r2SCAN+rVV10 predicts that the reaction Zr* + 4 F* + 4 Zn(C2H5)2(g) → Zr vacancy + Zr(C2H5)4(g) + 4 ZnF(C2H5)(g) at a top Zr atom (originally bonded to 6 F) on amorphous ZrF4 (1.39 nm² cell) (remark: this method missed its lab check on which materials etch; one site of one small amorphous model) has a ΔE_overall per atom removed of 7.99 eV.